First-principles data

- tantalum (space group Im-3m), randomly placed I atoms on Ta sites, c = 6.0/100 per lattice site: DFT (PBEsol) typical spacing from one iodine atom to the closest other iodine atom 3.80 Å, typical interatomic distance from iodine to the closest tantalum atom 2.83 Å, typical spacing from one tantalum atom to the closest other tantalum atom 2.79 Å